Calculated properties

Formula & Case & Theory & Remark & Boron-11 quadrupole coupling constant (QCC) [MHz] & Asymmetry parameter of the electric-field-gradient (EFG) tensor \\
\hline
c-BN & complex of a Mg substitutional on B and a Mg substitutional on B, charge 0, spin 1, about C2v symmetry, nucleus: B with 4 N at 1.47 to 1.59 Å, 1.47 Å from the atom with the most spin, mean of 2 alike & HSE06 & probably depends on the cell's size; the sign means little, as η is near 1 & 0.46 & 0.91 \\